When an Y–Hf defect pair (YAl–HfAl) in wurtzite AlN (in its lowest form at each charge) is calculated with r2SCAN (remark: not checked against measurements), the relaxation volume (charge state -1, electron reservoir at the VBM) is 22.8 Å^3, the relaxation volume in charge state -1 with the Fermi level at the conduction band minimum is 16.1 Å^3, the gradient of formation energy against tensile biaxial strain, (001) plane, charge -1, p-type limit (E_F at VBM) is -676 meV/%, the strain derivative of the defect formation energy for uniaxial stress along [100] (tensile strain positive), charge state -1, E_F at the VBM, minimum over defect orientations is -246 meV/% and the max. dE_f/dε over orientations (uniaxial stress ∥ [100], tensile ε > 0, q = -1, E_F = E_VBM) is -239 meV/%.
We ran r2SCAN on a Pd-for-Sn substitution (PdSn) in rutile SnO2 (in its lowest form at each charge) (remark: not checked against measurements) and found that its relaxation volume of the defect with charge 0 is -4.2 Å^3, its biaxial strain coefficient of the formation energy, (001) plane, tensile strain positive, charge state q = 0 is 70 meV/% and its slope of defect formation energy vs. axial tensile strain, uniaxial stress in the [100] direction, q = 0 is 14 meV/%.
When a Zr–C defect pair (ZrGa–CO) in β-Ga2O3 (in its lowest form at each charge) is calculated with r2SCAN (remark: not checked against measurements), the relaxation volume (charge state -1, electron reservoir at the VBM) is 17.8 Å^3, the relaxation volume in charge state -1 with the Fermi level at the conduction band minimum is 10.6 Å^3, the gradient of formation energy against tensile biaxial strain, (001) plane, charge -1, p-type limit (E_F at VBM) is -303 meV/% and the dE^f/dε under [100] uniaxial tension, charge state -1, E_F = E_V is -79 meV/%.
We ran DD-r2SCAN on La on Zr's site next to Y on Zr's site in monoclinic ZrO2 (P21/c) (in its lowest form at each charge) (remark: not checked against measurements) and found that its relaxation volume of the defect with charge 0 is 18.3 Å^3, its biaxial strain coefficient of the formation energy, (001) plane, tensile strain positive, charge state q = 0 is -319 meV/% and its slope of defect formation energy vs. axial tensile strain, uniaxial stress in the [100] direction, q = 0 is -65 meV/%.